At the PBE0 level, BaFeSeO6 (P312, #149) (in the BaFeTeO6 lattice) (remark: doubtful) shows a maximum site-projected spin moment of 2.137 Bohr magnetons. According to r2SCAN, VMoC2 (R3m) has a ρ(300 K) of 23.3 μΩ·cm. According to r²SCAN+rVV10, Mg2Cd2ZnTe5 (I-4m2, #119) (remark: doubtful: it includes the strain energy of another functional's geometry) has a formation energy of -0.71 eV atom⁻¹. At the r²SCAN+D3(BJ)-ATM level, LiAgS (Cmme, #67) shows a mean electronic dielectric constant ε∞ of 5.318 and a n_avg (long-wavelength limit, mean over directions) of 2.306. At the PBEsol level, CaPbSe2 (Cmmm) shows a V/N of 27.0 Å^3/atom. At the evGW0@PBEsol level, C2Cl4S2 (P21/c, #14) (1.5 GPa) shows a calculated minimum direct band gap of 5.226 eV. According to PBEsol, Na2LaBiSeS3 (Pm) has a speed of sound (longitudinal, polycrystalline) of 3.892 km s⁻¹, a transverse acoustic velocity vT in polycrystalline form of 2.228 km s⁻¹ and a θD^el of 252.5 K. At the PET-MAD-S 1.6 (machine-learned potential) level, LiHBrI (Pm, #6) shows a formation energy of -0.86 eV atom⁻¹. At the MACE-MPA-0 (machine-learned potential) level, Ba3MgO4 (R-3c, #167) shows a bulk modulus B of 66 GPa. According to vdW-DF3-opt2, NaCa2AlS4 (I-42m, #121) has a V/N of 25.0 Å^3/atom. According to rVV10, BSeF (Amm2, #38) has a frequency of the lowest Γ-point optical mode (negative values denote imaginary frequencies) of 71.45 cm^-1. At the vdW-DF2 level, AlB2-type YB2 shows an electronic DOS in a window of about ±0.4 eV centered on the Fermi energy of 0.336 states/eV per atom, an unscreened plasma energy averaged over polarisation directions of 4.956 eV, a bare in-plane plasma frequency ωp,ab of 5.072 eV, a c-axis Drude plasma frequency of 4.714 eV, a bulk resistivity × MFP, directional mean of 12.29 10⁻¹⁶ Ω m² and a basal-plane ρλ of 11.43 10⁻¹⁶ Ω m².